Crystal; Space group; Case; Functional; Remark; Energy relative to the parallel start [meV per Mn atom]
Mn3Si; P63/mmc; 120° magnetically ordered state; DFT-HSE06; doubtful: it includes the strain energy of another functional's geometry; -292.9
ZnNiMn2C; P4/mmm; magnetic moments in a 120° spiral; DFT (LDA); doubtful; 19.95
GaIr2Mn2Ti2Si; C222; magnetic moments in a 120° spiral; BLYP; doubtful: it includes the strain energy of another functional's geometry; 12.60
SnMnSe4; P2/m; +−+− spin arrangement; rVV10; doubtful; 36.79
MoMnAs2; Pmn21; magnetic moments in a 90° spiral; DFT-HSE06; doubtful; 275.6
Mn2C; Pnnm; uudd state; HSE12; doubtful: it includes the strain energy of another functional's geometry; 379.8
VMnCoS4; Cm; moments aligned ↑↑↓; DFT-HSE06; doubtful: it includes the strain energy of another functional's geometry; 303.6
MnPdLaGe2; I-4m2; magnetic moments in a 120° spiral; AM05; doubtful; 19.21
Ru2MnAs; P4/mmm; magnetic moments in a 120° spiral; rVV10; doubtful; 71.66
TaMnIr6; P4/mmm; spins up-up-down; DFT-PBEsol; doubtful; 56.31
Sn4PtIr3Mn4; P-43m; uudd state; DFT-r2SCAN; doubtful; -77.40
MnZrGe; P-62m; moments aligned ↑↑↓; MS-PBEl; doubtful; 157.5
NiMnBa2As2N; P1; moments aligned ↑↑↓; DFT-r2SCAN; doubtful; 114.2
Mn6ZrGe6; P6/mmm; 120° magnetically ordered state; DFT-r2SCAN; doubtful; 80.98
MnCuTl2Cl6; C2/m; magnetic moments in a 120° spiral; DFT-PBEsol; doubtful; 79.49
OsMnBaO6; P312; moments aligned ↑↑↓; TM; doubtful; -102.1
MnRh3Ga2; P-3m1; spins up-down-up-down; DFT-r2SCAN; doubtful; 28.52
PtMn3; Pm-3m; 120° magnetically ordered state; DFT-PBEsol; doubtful; -230.6
MgMnF6; Fm-3m; spins up-down-up-down; DFT-HSE06; doubtful: the k-mesh, or the interpolation on it, may be too coarse; -3.290
Ga2Ni3Mn; P-3m1; moments aligned ↑↑↓; DFT (LDA); doubtful; 9.608
Pd5MnAs; P4/mmm; magnetic moments in a 120° spiral; rev-vdW-DF2; doubtful; 81.25
AlMn; P4/mmm; moments aligned ↑↑↓; MS-B86bl; doubtful; 86.73
Cu3Mn3Se8; R-3m; 120° magnetically ordered state; HISS; doubtful: the result may owe much to the strain of another method's geometry; 140.5
TaMnIr2; P4/mmm; spins up-up-down; BLYP; doubtful; 31.19